Computed values

| compound | space group | functional | result |
|---|---|---|---|
| ThSe | Fm-3m | DFT (PBEsol) | electrical resistivity anisotropy ratio (max/min) 1.00; phonon-limited electrical resistivity at 300 K in the lowest-resistivity direction 12.51 uOhm cm; square-wire resistivity ρ (w = 8 nm, T = 300 K) 22.6 uOhm cm; τ_Drude(300 K) 12.6 fs; Drude plasma frequency ωp from PBEsol 5.56 eV; ρph(77 K) from Ziman's resistivity formula 2.73 uOhm cm |
| LaRhSi | P213 | DFT (PBEsol) | electrical resistivity anisotropy ratio (max/min) 1.00; phonon-limited electrical resistivity at 300 K in the lowest-resistivity direction 87.38 uOhm cm; square-wire resistivity ρ (w = 8 nm, T = 300 K) 130.1 uOhm cm; τ_Drude(300 K) 12.3 fs; Drude plasma frequency ωp from PBEsol 2.13 eV; ρph(77 K) from Ziman's resistivity formula 16.88 uOhm cm |
| C2 Nb1 Sc1 | #166 | DFT (PBEsol) | electrical resistivity anisotropy ratio (max/min) 1.01; phonon-limited electrical resistivity at 300 K in the lowest-resistivity direction 20.30 uOhm cm; square-wire resistivity ρ (w = 8 nm, T = 300 K) 53.6 uOhm cm |
| L11 PtCu | - | DFT (PBEsol) | electrical resistivity anisotropy ratio (max/min) 1.67; phonon-limited electrical resistivity at 300 K in the lowest-resistivity direction 2.81 uOhm cm; square-wire resistivity ρ (w = 8 nm, T = 300 K) 7.8 uOhm cm; τ_Drude(300 K) 30.6 fs; Drude plasma frequency ωp from PBEsol 7.02 eV; ρph(77 K) from Ziman's resistivity formula 0.53 uOhm cm |
| Pd2 Si2 Sr1 | #139 | DFT (PBEsol) | electrical resistivity anisotropy ratio (max/min) 1.37; phonon-limited electrical resistivity at 300 K in the lowest-resistivity direction 18.13 uOhm cm; square-wire resistivity ρ (w = 8 nm, T = 300 K) 28.0 uOhm cm; τ_Drude(300 K) 7.8 fs; Drude plasma frequency ωp from PBEsol 5.31 eV; ρph(77 K) from Ziman's resistivity formula 3.78 uOhm cm |
| L12 Pt3Cd | - | DFT (PBEsol) | electrical resistivity anisotropy ratio (max/min) 1.00; phonon-limited electrical resistivity at 300 K in the lowest-resistivity direction 11.13 uOhm cm; square-wire resistivity ρ (w = 8 nm, T = 300 K) 19.3 uOhm cm; τ_Drude(300 K) 10.9 fs; Drude plasma frequency ωp from PBEsol 6.34 eV; ρph(77 K) from Ziman's resistivity formula 2.22 uOhm cm |
| H-phase Ti2CS | - | DFT (PBEsol) | electrical resistivity anisotropy ratio (max/min) 1.18; phonon-limited electrical resistivity at 300 K in the lowest-resistivity direction 14.10 uOhm cm; square-wire resistivity ρ (w = 8 nm, T = 300 K) 42.0 uOhm cm; τ_Drude(300 K) 42.2 fs; Drude plasma frequency ωp from PBEsol 2.79 eV; ρph(77 K) from Ziman's resistivity formula 0.67 uOhm cm |
| β-NbH | - | DFT (PBEsol) | electrical resistivity anisotropy ratio (max/min) 1.14; phonon-limited electrical resistivity at 300 K in the lowest-resistivity direction 8.43 uOhm cm; square-wire resistivity ρ (w = 8 nm, T = 300 K) 19.9 uOhm cm; τ_Drude(300 K) 15.9 fs; Drude plasma frequency ωp from PBEsol 5.87 eV; ρph(77 K) from Ziman's resistivity formula 1.14 uOhm cm |
| Bi1 Hf2 P1 | #194 | DFT (PBEsol) | electrical resistivity anisotropy ratio (max/min) 1.01; phonon-limited electrical resistivity at 300 K in the lowest-resistivity direction 27.92 uOhm cm; square-wire resistivity ρ (w = 8 nm, T = 300 K) 75.1 uOhm cm |